First-principles data

## In-for-Zr substitution in amorphous Zr41Si11N48, averaged over the different sites
r²SCAN results
remark: not checked against measurements; a learned potential made the glass; some hops differ from the host atom's; other atoms move most in some hops; sites were chosen for an easy hop of the host's atom
Ea(vacancy hop) − Ea(Zr self-hop), from barrier difference minus vacancy binding: -1.46 eV

## Ag-for-Zr substitution in amorphous Ru50Zr50, averaged over the different sites
RPBE on r2SCAN geometries results
remark: the same calculation in r2SCAN missed its lab check; a learned potential made the glass; some hops end in hardly any well; only 1 site gave a value; sites were chosen for an easy hop of the host's atom
Ea(vacancy hop) − Ea(Zr self-hop), from barrier difference minus vacancy binding: -0.02 eV